Simulation summary

Within r2SCAN, LaAlO<sub>3</sub> in Cmcm is found to have an electrons per atom (filled shells, La 5d) of 1.1, a band centre from the valence band top (filled shells, La 5d) of -1.89 eV, an electrons per atom (filled shells, La 4f) of 0.2, a band centre from the valence band top (filled shells, La 4f) of -0.91 eV, an electrons per atom (filled shells, Al 3p) of 0.6 and a band centre from the valence band top (filled shells, Al 3p) of -2.62 eV.

Sr<sub>5</sub>Cr<sub>3</sub>F<sub>19</sub> in P1 was studied in r2SCAN+U, where its electrons per atom (filled shells, Cr 3d) equals 3.9, its band centre from the valence band top (filled shells, Cr 3d) equals -2.15 eV, its electrons per atom (filled shells, F 2p) equals 5.7 and its band centre from the valence band top (filled shells, F 2p) equals -3.55 eV.

MgPdPt<sub>2</sub>O<sub>6</sub> in Cmmm was studied in r2SCAN, where its hole mass (along c) equals 0.51 m_e, its hole mass (along b) equals 11 m_e and its hole mass (along a) equals 17 m_e.

LaNiSi3 in Cmmm was studied in r2SCAN, where its mean interband ε2 from 800 to 2500 nm equals 25.